{"formula": "amorphous oxide with a metal composition of In:Ga:Zn = 1:4:1", "case": "In atom (with a share of the trapped electrons; neighbours O at 2.14, 2.23, 2.35 and 2.62 Å; nearest metal Zn at 2.90 Å; 4.02 Å from the defect) at interstitial H (charge -1; as a hydroxyl; nearest metals Zn at 2.4 Å, Ga at 2.5 Å, In at 2.6 Å, Zn at 2.7 Å and Zn at 2.7 Å)", "xc": "r2SCAN meta-GGA", "remark": "a learned potential made the glass; it may ionize in a larger cell; metals trap two of the electrons, and in HSE06 such forms are almost never as stable as charge +1", "increase in s-electron count within the atomic sphere relative to the same atom without the defect": 0.28}
{"formula": "amorphous oxide of Ga and Zn in the atomic ratio 5:1", "case": "Ga atom (with a share of the trapped electrons; neighbours O at 1.92, 1.95 and 2.04 Å; nearest metal Ga at 2.52 Å; 1.59 Å from the defect) at an O vacancy (charge 0; the missing O was bonded to 2 Ga and 1 Zn; nearest metals Ga at 1.2 Å, Ga at 1.6 Å, Zn at 2.5 Å, Ga at 3.1 Å and Ga at 3.3 Å)", "xc": "r2SCAN meta-GGA", "remark": "a learned potential made the glass", "increase in s-electron count within the atomic sphere relative to the same atom without the defect": 0.13}
{"formula": "amorphous oxide with a metal composition of In:Ga:Zn = 3:1:2", "case": "In atom (with a share of the trapped electrons; neighbours O at 2.12, 2.14, 2.30 and 2.37 Å; nearest metal In at 2.87 Å; 1.69 Å from the defect) at an O vacancy with one H 4.0 Å away (charge -1; as H on metal; the missing O was bonded to 2 In and 2 Zn; the metals nearest to the vacant site are In at 1.3 Å, In at 1.7 Å, In at 2.8 Å, Zn at 3.8 Å and Ga at 3.8 Å)", "xc": "r2SCAN meta-GGA", "remark": "a learned potential made the glass; metals trap two of the electrons, and in HSE06 such forms are almost never as stable as charge +1", "increase in s-electron count within the atomic sphere relative to the same atom without the defect": 0.07}
{"formula": "amorphous oxide of Ga and Zn in the atomic ratio 1:5", "case": "Ga atom (with a share of the trapped electrons; neighbours O at 1.92, 2.01 and 2.02 Å; nearest metal Zn at 2.70 Å; 1.53 Å from the defect) at an O vacancy holding one H (charge -1; as H on metal; the missing O was bonded to 1 Ga and 2 Zn; nearest metals Ga at 1.5 Å, Zn at 1.5 Å, Zn at 1.9 Å, Zn at 3.1 Å and Zn at 3.2 Å)", "xc": "r2SCAN meta-GGA", "remark": "a learned potential made the glass; it may ionize in a larger cell; metals trap two of the electrons, and in HSE06 such forms are almost never as stable as charge +1", "increase in s-electron count within the atomic sphere relative to the same atom without the defect": 0.18}
{"formula": "amorphous oxide of In and Ga in the atomic ratio 1:2", "case": "In atom (with a share of the trapped electrons; neighbours O at 2.11, 2.22, 2.31 and 2.45 Å; nearest metal Ga at 2.69 Å; 3.39 Å from the defect) at interstitial H (charge -1; as a hydroxyl; nearest metals Ga at 2.4 Å, Ga at 2.5 Å, Ga at 2.7 Å, Ga at 2.8 Å and In at 3.2 Å)", "xc": "r2SCAN meta-GGA", "remark": "a learned potential made the glass; it may ionize in a larger cell; metals trap two of the electrons, and in HSE06 such forms are almost never as stable as charge +1", "increase in s-electron count within the atomic sphere relative to the same atom without the defect": 0.21}
{"formula": "amorphous In-Ga-Zn oxide (In:Ga:Zn = 2:3:1)", "case": "Ga atom (with a share of the trapped electrons; neighbours O at 1.94, 1.97 and 2.03 Å; nearest metal In at 2.80 Å; 4.64 Å from the defect) at interstitial H (charge -1; as a hydroxyl; nearest metals Zn at 2.4 Å, Zn at 2.5 Å, In at 2.6 Å, Ga at 2.9 Å and Ga at 3.3 Å)", "xc": "r2SCAN meta-GGA", "remark": "a learned potential made the glass; metals trap two of the electrons, and in HSE06 such forms are almost never as stable as charge +1; includes a lasting rearrangement of the glass", "increase in s-electron count within the atomic sphere relative to the same atom without the defect": 0.13}
{"formula": "amorphous InGaZnO4 of low density (5.24 g/cm³)", "case": "Zn atom (with a share of the trapped electrons; neighbours O at 2.05, 2.05 and 2.08 Å; nearest metal Ga at 2.59 Å; 1.52 Å from the defect) at an O vacancy with one H 2.4 Å away (charge -1; as H on metal; the missing O was bonded to 1 Ga and 2 Zn; the metals nearest to the vacant site are Zn at 1.5 Å, Ga at 1.6 Å, Zn at 1.6 Å, Zn at 3.5 Å and Ga at 3.6 Å)", "xc": "r2SCAN meta-GGA", "remark": "a learned potential made the glass; metals trap two of the electrons, and in HSE06 such forms are almost never as stable as charge +1", "increase in s-electron count within the atomic sphere relative to the same atom without the defect": 0.05}
{"formula": "amorphous oxide of Ga and Zn in the atomic ratio 1:2", "case": "Ga atom (with a share of the trapped electrons; neighbours O at 1.88, 1.94, 1.96 and 2.11 Å; nearest metal Ga at 2.56 Å; 1.87 Å from the defect) at an O vacancy holding one H (charge -1; as H on metal; the missing O was bonded to 3 Ga; nearest metals Ga at 1.5 Å, Ga at 1.9 Å, Ga at 2.0 Å, Zn at 2.5 Å and Zn at 3.4 Å)", "xc": "r2SCAN meta-GGA", "remark": "a learned potential made the glass; it may ionize in a larger cell; metals trap two of the electrons, and in HSE06 such forms are almost never as stable as charge +1", "increase in s-electron count within the atomic sphere relative to the same atom without the defect": 0.07}